DFT results

With HSE06, we obtain for YScO2S (P4mm, no. 99) an electronic contribution to the dielectric constant of 4.32, a refractive index of 2.08, a birefringence Δn of 0.028, a sub-bandgap reflectance of 0.123 and an electronic polarizability volume of 10.7 Å³ per formula unit.